{"formula": "HfRhSiP", "sg": "P4/nmm", "xc": "PET-OMAD-S (machine-learned potential)", "volume [Å³/atom]": 15.3}
{"formula": "BaNCTeCl", "sg": "#11", "case": "(100) biaxial strain, ε = -1.2%", "xc": "PBE", "mean electron effective mass [m_e]": 1.61}
{"formula": "titanium vanadium tungsten carbide Ti₃VWC₅", "sg": "#160", "xc": "PET-OMat-S (machine-learned potential)", "volume [Å³/atom]": 10.0}
{"formula": "ZrHfSi₂O₈", "sg": "#35", "xc": "MACE-MPA-0+D3(BJ) (machine-learned potential)", "formation energy [eV/atom]": -3.14}